crystal; space group; method; remark; result
MgEuSrH6; P3m1; r2SCAN+rVV10; -; net spin moment 0.8 μB per atom
AuCuS; Cmcm; r2SCAN+rVV10; -; "density 8.93 g/cm3; decomposition energy ΔE_d (compound minus competing phases) 81 meV atom⁻¹; cohesive energy (E_coh) 3.79 eV/atom"
Fe2AgOCl5; Cm; r2SCAN+U+rVV10; -; "density 3.65 g/cm3; decomposition energy ΔE_d (compound minus competing phases) 92 meV atom⁻¹"
Cs2SiF6 (cesium fluorosilicate); P63mc; r2SCAN meta-GGA; -; net spin moment 0.0 μB per atom
Ca2Ba; P-3m1; r2SCAN+rVV10; the magnetic order is undecided; net spin moment 0.1 μB per atom
CrAlNiO4; P2/c; r2SCAN+U; -; net spin moment 0.0 μB per atom
LiBeSO4F; C2221; DD-r2SCANH; -; DD-r²SCANH direct–fundamental gap difference E_g,dir − E_g 0.08 eV
NaCrTe3; Cmcm; GGA-PBE; -; net spin moment 0.0 μB per atom
EuB2O3F2; P63cm; r2SCAN meta-GGA; -; V/N 10 Å^3/atom
Ni2BaP2; I4/mmm; r2SCAN meta-GGA; -; bulk modulus 81 GPa
LaCrO3 (lanthanum chromium oxide); Pnma; r2SCAN meta-GGA; -; net spin moment 0.0 μB per atom
CuPdCr4S8; F-43m; r2SCAN meta-GGA; -; formation energy per atom -0.8 eV/atom
PtCa; Cmcm; HSE06 hybrid DFT; -; calculated energy band gap 0.0 eV
Be5Mg2Se2I10; P1; r2SCAN meta-GGA; -; "density 4.20 g/cm3; decomposition energy ΔE_d (compound minus competing phases) 65 meV atom⁻¹; cohesive energy (E_coh) 2.94 eV/atom"
T2-Ta5SiB2; -; GGA-PBE; -; formation energy per atom -0.7 eV/atom
BeBO2F; P-6m2; HSE06 hybrid DFT; -; calculated energy band gap 7.2 eV